Simulation summary

Calculations on the reaction HF(g) → F(surface) + 1/2 H2(g) on silver (100) surface, bare before adsorption, with 6.0 × 10¹⁴ F atoms/cm² adsorbed (1.33 nm² cell) with RPBE//r2SCAN+rVV10 (remark: r2SCAN+rVV10 missed its lab check) yield a coverage-averaged reaction energy, 0 → this coverage of 0.42 eV.
Calculations on the reaction 1/2 Br2(g) → Br(surface) on restructured form of adsorbate-free C54-TiSi₂(001) after adsorbing 11.5 Br per nm² (1.57 nm² cell) with rev-vdW-DF2//r2SCAN+rVV10 (remark: not checked against measurements; a rebuilt layer, which a real surface needn't reach) yield a coverage-averaged reaction energy, 0 → this coverage of -1.69 eV and a mean energy change of the reaction on going from 7.7 nm⁻² to this coverage of -1.08 eV.
Calculations on the reaction H(surface) + 1/2 Cl2(g) → Cl(surface) + 1/2 H2(g) on Ge(100)-(2×1):H (one H on each dimer atom) with 0.8 H per nm² replaced by Cl (1.28 nm² cell) with r2SCAN+rVV10 (remark: this method missed its lab check on metals) yield a coverage-averaged reaction energy, 0 → this coverage of -1.67 eV.
Calculations on the reaction N(surface) + 3 HF(g) → 3 F(surface) + NH3(g) on a-Si₃N₄ with F and NH in a rearranged structure, after N → 3 F exchange at 1.7 N per nm² (1.16 nm² cell) with HSE06//r2SCAN+rVV10 (remark: not checked against measurements; a rebuilt layer, which a real surface needn't reach; its edge-sharing tetrahedra may be unusually reactive; one patch of a glass that a learned potential made) yield a coverage-averaged reaction energy, 0 → this coverage of -4.43 eV and a mean energy change of the reaction on going from 0.9 nm⁻² to this coverage of -4.62 eV.
Calculations on the reaction H(surface) + HCl(g) → Cl(surface) + H2(g) on 4H-SiC(0001), with one H on each top Si atom, after replacing 1.0 H per nm² by Cl (0.98 nm² cell) with r2SCAN+rVV10 (remark: this method missed its lab check on metals; on the hexagonally stacked one of this polytype's two terraces) yield a coverage-averaged reaction energy, 0 → this coverage of -0.99 eV.
Calculations on the reaction HBr(g) → Br(surface) + 1/2 H2(g) on Br/InP(110) with 10.9 Br atoms nm⁻² adsorbed on the originally clean surface (1.47 nm² cell) with HSE06//r2SCAN+rVV10 (remark: r2SCAN+rVV10 missed its lab check on metals; a rebuilt layer, which a real surface needn't reach) yield a coverage-averaged reaction energy, 0 → this coverage of -0.64 eV.
Calculations on the reaction 1/2 Br2(g) → Br(surface) on rhodium (111) surface, bare before adsorption, with 16.1 × 10¹⁴ Br atoms/cm² adsorbed (0.75 nm² cell) with rev-vdW-DF2//r2SCAN+rVV10 (remark: r2SCAN+rVV10 missed its lab check; a rebuilt layer, which a real surface needn't reach; r2SCAN+rVV10's magnetism here may be an artefact) yield a coverage-averaged reaction energy, 0 → this coverage of -1.07 eV and a mean energy change of the reaction on going from 12.1 nm⁻² to this coverage of -0.60 eV.
With r2SCAN+rVV10, we obtain for the reaction Br(surface) + HF(g) → F(surface) + HBr(g) on Si(100)-(2×1):Br (one Br on each dimer atom) with 3.4 Br per nm² replaced by F (1.18 nm² cell) (remark: this method missed its lab check on metals) a coverage-averaged reaction energy, 0 → this coverage of -0.15 eV and a mean energy change of the reaction on going from 1.7 nm⁻² to this coverage of -0.14 eV.
Calculations on the reaction HCl(g) → HCl(surface, split or whole) on GaN(0001) (0.75 ML NH₂ and 0.25 ML NH₃ filling the Ga top sites) + 1.9 HCl adsorbed per nm² (1.05 nm² cell) with RPBE//r2SCAN+rVV10 (remark: not checked against measurements; a rebuilt layer, which a real surface needn't reach; the polar slab has an unscreened field) yield a coverage-averaged reaction energy, 0 → this coverage of -1.15 eV and a mean energy change of the reaction on going from 1.0 nm⁻² to this coverage of -1.28 eV.
With r2SCAN+rVV10, we obtain for the reaction O(surface) + H2S(g) → S(surface) + H2O(g) on initially bare surface of amorphous Al₂O₃ with sulfur replacing 9.9 oxygen atoms per square nanometer (1.11 nm² cell) (remark: not checked against measurements; a rebuilt layer, which a real surface needn't reach; one patch of a glass that a learned potential made; the slab may be too thin) a coverage-averaged reaction energy, 0 → this coverage of 0.73 eV and a mean energy change of the reaction on going from 7.2 nm⁻² to this coverage of 0.93 eV.